Calculated properties

Crystal	Symmetry	Case	Method	Remark	Result
Zr4Al3	P6/mmm	zirconium self-interstitial (Zr_{i})	PBEsol + transition-state theory with r2SCAN vibrations	the same calculation in r2SCAN missed its lab check on diffusion in compounds; its lowest form is Zr on Al's site plus Al interstitial; a lower path may exist	log10(D_defect,c / cm² s⁻¹) at 300 °C -8.5
amorphous SiO2 with 4.1 OH per nm²	-	reaction O-[C3H9Si]* + Ru(EtCp)(dmpd) → O-Ru(EtCp)* + [C3H9Si]dmpd (Ru(EtCp)(dmpd) = (2,4-dimethylpentadienyl)(ethylcyclopentadienyl)ruthenium) at a full inhibitor layer of (dimethylamino)trimethylsilane (bound by SiMe3(NMe2) + H* → SiC3H9* + C2H7N; 2.8 per nm²), less one molecule per cell,, 1.45 nm² cell	ωB97M-V//r2SCAN+rVV10	not checked against measurements; one patch of a glass that a learned potential made; the separated products may be too high; the slab has a lower form	ΔE_rxn (separated reactants → separated products) 2.88 eV
clean TiN(100) surface	-	reaction HCOOH → O2CH* + H* (by O-H scission, with the H going to the surface's N), in-plane cell area 1.16 nm², pressure of the gas 10 Pa	transition-state theory on optB88-vdW//r2SCAN+rVV10	r2SCAN+rVV10 missed its lab check on sticking probabilities	log10 k_fwd (k_fwd in s⁻¹, adsorbed reactant) at 250 °C 12.9; log10 of the backward rate constant (s⁻¹) at 250 °C 7.7; log10 of the forward rate per site in s⁻¹ at 250 °C, ignoring the reverse reaction 4.5
amorphous indium gallium zinc oxide with an atomic ratio of In:Ga:Zn = 10:1:1	-	In atom (bonded to 6 O at 2.09 to 2.44 Å), pristine, quenched model 1	r2SCAN	such values missed their lab check, which had only other elements; a learned potential made the glass	QCC C_Q for In-115 262 MHz; EFG asymmetry parameter η 0.76
isolated neutral As–Cs atom pair	-	lowest state found, E(AB) − E(A) − E(B)	scalar-relativistic PBE0	not checked against measurements	interatomic potential at 0.7 Å 881.5 eV; interatomic potential at 0.8 Å 535.8 eV; interatomic potential at 0.9 Å 334.2 eV; interatomic potential at 1 Å 217.1 eV; interatomic potential at 1.1 Å 145.8 eV; interatomic potential at 1.2 Å 99.54 eV
the second transition state in the aqueous oxidation of the Si-Si bond of Si(OSiH3)(SiH3)(OH)-SiH3 (a cluster model of silicon with oxygen) by peracetic acid	-	3 further explicit waters, etchant at 1 mol/L, multistep oxidation; at this point: Si-O forms, Si-Si breaks, O-O breaks and 2 H transfers	B3LYP-D4/C-PCM	-	silicon–silicon separation along the bond to the leaving group 2.431 angstrom; imag. freq. (abs. value) 420 cm⁻¹
amorphous Ta2O5 with a surface OH density of 4.7 nm⁻²	-	surface O atom (bonded to 2 Ta; 3.0 Å below the surface's top heavy atom; one of 10 alike)	r2SCAN ΔSCF on r2SCAN+rVV10 geometries	its lab check passed, but had no case like this; one small patch, and a learned potential made the glass; the surface is metastable, as it has a lower form	O 1s core-electron binding energy (CEBE) relative to vacuum after calibration to a single measured line 535.31 eV; O 1s core-level shift with respect to the substrate line 0.07 eV; O 1s initial-state shift vs. the substrate line 0.02 eV; final-state relaxation term in BE(O 1s) − BE(substrate O 1s) 0.05 eV
NH2-covered Ni/Si-terminated NiSi(010) (b < a < c setting)	-	slab area 1.16 × 10⁻¹⁴ cm² per cell	optB88-vdW//rev-vdW-DF2	not checked against measurements; the surface itself rearranges; at best metastable in rev-vdW-DF2; lies above a mixture of thinner and denser layers in rev-vdW-DF2	average formation energy per adsorbate with respect to NH3 and H2 gases, 10.4 adsorbates/nm² -0.48 eV
CrB-type YSi	-	-	r2SCAN+SOC	not checked against measurements	Sharvin conductance per unit area through the (111) plane 0.518 ×10¹⁵ S/m²; ⟨G/A⟩ in the ballistic limit, averaged over all plane normals 0.422 ×10¹⁵ S/m²
isolated neutral Fe–Kr atom pair	-	lowest-lying state found, classical elastic scattering, repulsive part of the interaction, Kr initially at rest, vs. Fe lab kinetic energy	scalar-relativistic r2SCAN	not checked against measurements	elastic stopping cross section at 167 eV 307 eV Å²; elastic stopping cross section at 500 eV 571 eV Å²; elastic stopping cross section at 1666 eV 1030 eV Å²; elastic stopping cross section at 4999 eV 1560 eV Å²
bare (0001)-oriented cobalt surface	-	surface Co atom (bonded to 9 Co, and to C of the adsorbate; 0.1 Å above the adsorbate-free surface's top heavy atom; one of 5 alike) beside the adsorbed product of the step Ru(dmbd)(CO)3 → Ru(dmbd)(CO)2* + CO* (dmbd = 2,3-dimethylbutadiene), at a coverage of 1.19/nm²	r2SCAN+rVV10	the product may have lower forms	shortest Co–Co bond length 2.45 angstrom; Co-Co bond length (max) 2.54 angstrom; r(Co_surf–C_ads) 1.99 angstrom
Hf5NiSn3	P63/mcm	r2SCAN structure	LAK	-	mean Fermi velocity vF 3.39 ×10⁵ m/s
the Σ33 (554)[1-10] symmetric tilt grain boundary in bcc W	-	-	RPBE	the same calculation in r2SCAN missed its lab check	EGB 2.459 J m-2
amorphous hydrogenated silicon carbonitride (a-SiCN:H) containing 39 at.% hydrogen (Si36N22C28H54 model)	-	one H2O molecule, guest stationary in the most stable position of one cell, its centre 2.09 Å from the nearest atom of the empty glass, nearest guest–host pair H–N at 1.90 Å	r2SCAN+rVV10	the glass is a bond-switching model; for the intact gas, which may also react with the glass	net Bader charge on the molecule -0.04 e; longest intramolecular bond length 0.987 angstrom; largest single-atom displacement of the glass network 0.09 angstrom; distortion energy of the glass matrix 0.05 eV
MoSi2	I4/mmm	(110) stacking fault, translation 1/4[1-11], biaxial ε∥ = −2% (compressive)	RPBE on r2SCAN geometries	the same calculation in r2SCAN missed its lab check	fault energy per unit area 359 mJ/m²
gaseous MgHCl	-	name: chlorohydridomagnesium	binary-encounter-Bethe (BEB) theory on Hartree-Fock orbitals with an ωB97M-V threshold	not checked against measurements	Maxwellian electron-impact ionization rate coefficient at Te = 2 eV 1.9e-16 m³/s; Maxwellian electron-impact ionization rate coefficient at Te = 3 eV 1.7e-15 m³/s; Maxwellian electron-impact ionization rate coefficient at Te = 5 eV 1.1e-14 m³/s; Maxwellian electron-impact ionization rate coefficient at Te = 10 eV 5.4e-14 m³/s
diamond cubic Si	Fd-3m	Ge on Si's site next to Zn on Si's site, charge +1, spin 3/2, about C3v symmetry	PBEsol on HSE06 geometries	the ground state is unsure; probably depends on the cell's size; sensitive to the k-mesh	total spin population on the Ge atoms 0.18 electrons; total spin population on the Si atoms 2.58 electrons; total spin population on the Zn atoms 0.24 electrons
zinc-blende GaAs	-	silicon interstitial (Si_{i})	HSE06	a lower state may be missing; the guest may have taken a host atom's site; spin-orbit coupling matters here, and is left out; this method missed its lab check	(+2/0) CTL above the VBM 0.96 eV; (+2/0) CTL below the CBM 0.40 eV
self-standing CeO2(111) film of 2 cationic layers derived from the bulk Fm-3m fluorite structure	-	bare surfaces	one-shot HSE06 on r2SCAN+rVV10 orbitals and geometries	not checked against measurements	surface energy γ (mean of both faces) 0.80 J m-2; energy relative to the bulk cubic (fluorite, Fm-3m) phase 637.7 meV per cation
BN	F-43m	Co on B's site, charge -1, 3 unpaired electrons, no free-carrier scattering	HSE06 (partly with r2SCAN force constants) + T-matrix and Boltzmann transport	the same calculation in r2SCAN missed its lab check on dopants that give free carriers; the defect's scattering is probably a little low; leaves out scattering by the defect's spin or reorientation	defect concentration for a 10% reduction in lattice thermal conductivity at 300 K 3.1e+18 cm⁻³; defect concentration for a 50% reduction in lattice thermal conductivity at 300 K 6e+19 cm⁻³
free-standing brookite TiO2(001) slab with 6 cation layers	-	top and bottom surfaces each with 2 HF added per 50 Å², Miller indices of the 9.2 × 5.4 × 5.1 Å cell	LDA on r2SCAN+rVV10 geometries	not checked against measurements; these methods wrongly put other TiO2 phases below rutile	energy above the bulk rutile polymorph (P42/mnm) plus free HF at 0 K -31.4 meV per cation; total energy of the uncleaved crystal relative to that of bulk rutile (space group P42/mnm) -31.7 meV per cation
the Σ75 (7-51)[11-2] symmetric tilt grain boundary in rock-salt ZrN	-	-	r2SCAN	not checked against measurements	EGB 2.146 J m-2; excess volume per unit area 0.73 angstrom
gaseous ZnCl(StBu)	-	name: (tert-butanethiolato)chlorozinc	ωB97X-D3(BJ)	-	net Hirshfeld charge on the Zn atom 0.48 e; net Hirshfeld charge on the Cl atom -0.31 e; Hirshfeld charge on the tert-butanethiolato ligand -0.17 e
reaction CoCp(CO)2* → Co(cyclo[CCHCHCHCH])(CO)2* + H* on Si-terminated CoSi2(111)	-	-	optB88-vdW//rev-vdW-DF2	the same calculation in rev-vdW-DF2 missed its lab check	Ea from the adsorbed reactant 0.96 eV; energy of the activated complex relative to the reactant in the gas phase -0.36 eV
diamond (C)	-	hydrogen interstitial (H_{i}), 1×10²⁰ cm⁻³ of defects in the -1 charge state, neglecting phonon-carrier scattering	HSE06 (partly with r2SCAN force constants) + T-matrix and Boltzmann transport	the same calculation in r2SCAN missed its lab check on dopants that give free carriers; from a small supercell, whose images affect the defect strongly	mean phonon-defect scattering rate τ⁻¹ at 4 THz from the force-constant perturbation VK alone 0.15 ns⁻¹; mean phonon-defect scattering rate τ⁻¹ at 6 THz from the force-constant perturbation VK alone 0.82 ns⁻¹; mean phonon-defect scattering rate τ⁻¹ at 8 THz from the force-constant perturbation VK alone 3.0 ns⁻¹; mean phonon-defect scattering rate τ⁻¹ at 12 THz from the force-constant perturbation VK alone 24 ns⁻¹; mean phonon-defect scattering rate τ⁻¹ at 16 THz from the force-constant perturbation VK alone 90 ns⁻¹; mean phonon-defect scattering rate τ⁻¹ at 24 THz from the force-constant perturbation VK alone 57 ns⁻¹
gas-phase dissociative electron attachment e⁻ + C5F12 → n-C4F9⁻ + CF3	-	parent molecule: perfluoropentane	ωB97M-V//ωB97X-D3(BJ)	not checked against measurements	thermodynamic threshold (T = 0 K) 1.79 eV
slab model of the orthorhombic Pca21 Hf0.5Zr0.5O2 (010) surface (free-standing, 5 cation layers)	-	polar axis: c, ordering: alternate Hf and Zr planes, adsorbates: none	r2SCAN+rVV10	this method missed its lab check	expansion (+) or contraction (−) of the 1–2 cation layer spacing relative to bulk (numbering starts at the face with the higher vacuum level) -0.3 %; expansion (+) or contraction (−) of the 2–3 cation layer spacing relative to bulk (numbering starts at the face with the higher vacuum level) -1.6 %; expansion (+) or contraction (−) of the 3–4 cation layer spacing relative to bulk (numbering starts at the face with the higher vacuum level) 0.4 %; expansion (+) or contraction (−) of the 4–5 cation layer spacing relative to bulk (numbering starts at the face with the higher vacuum level) -3.5 %
rutile GeO2	-	antimony-on-germanium substitution (Sb_{Ge}), +1 charge state, 1 × 10²⁰ defects per cm³, excluding scattering by free carriers, isotropic average	HSE06 (partly with r2SCAN force constants) + T-matrix and Boltzmann transport	the same calculation in r2SCAN missed its lab check on dopants that give free carriers; the defect's scattering is probably a little low	lattice thermal conductivity (T = 300 K, boundary mean free path Λb = 20 nm) 14.4 W m⁻¹ K⁻¹; lattice thermal conductivity (T = 300 K, boundary mean free path Λb = 100 nm) 25.5 W m⁻¹ K⁻¹; lattice thermal conductivity (T = 300 K, boundary mean free path Λb = 1000 nm) 38.8 W m⁻¹ K⁻¹
amorphous Si3N4 with 4.3×10¹⁴ cm⁻² NH2 and 4.3×10¹⁴ cm⁻² NH	-	pyridine adsorbed, in-plane cell area 1.16 nm², pressure of the gas 10 Pa	transition-state theory on rev-vdW-DF2//r2SCAN+rVV10	not checked against measurements; one patch of a glass that a learned potential made; the slab has a lower form	log10 of the equilibrium fractional coverage by the intact molecule at 250 °C, ignoring reactions -7.7
the gas-phase dissociation PtOCl2 → PtOCl + Cl	-	-	B2GP-PLYP-D3(BJ)//ωB97X-D3(BJ)	not checked against measurements; a ground state's spin is unsure	BDE at 0 K 2.19 eV
the reaction CHNH2* → CNH2* + H* on Si-terminated ZrSi2(021) (axes c < a < b)	-	-	r2SCAN+rVV10//rev-vdW-DF2	the same calculation in rev-vdW-DF2 missed its lab check	Ea from the adsorbed reactant 1.11 eV
reduced-density amorphous InGaZnO4 (ρ = 5.53 g cm⁻³)	-	Ga atom (bonded to 5 O; to 4 O without the defect; 2.44 Å from the defect) at interstitial H (charge +1; as a hydroxyl; nearest metals Ga at 2.4 Å, In at 2.7 Å, Ga at 2.8 Å, Zn at 2.9 Å and In at 3.5 Å)	r2SCAN	such values missed their lab check; a learned potential made the glass	gallium-71 quadrupolar coupling C_Q 32.5 MHz; EFG asymmetry parameter η 0.54